Calculated properties

an O vacancy with added F near the interface of amorphous HfO2 on amorphous InGaZn4O7, 6.7 Å into the amorphous InGaZn4O7 from interface 1 | HSE06 (remark: one site in one model; shallow levels aren't counted) | q for E_VBM ≤ EF ≤ E_CBM in a-InGaZn4O7: 1 e
near-interface In_Al in an a-Al2O3/a-InGaZn4O7 stack, within a-Al2O3, 2.1 Å beyond interface 1, first shell of 4 O | HISS (remark: one site in one model; shallow levels aren't counted) | q for E_VBM ≤ EF ≤ E_CBM in a-InGaZn4O7: 0.00 e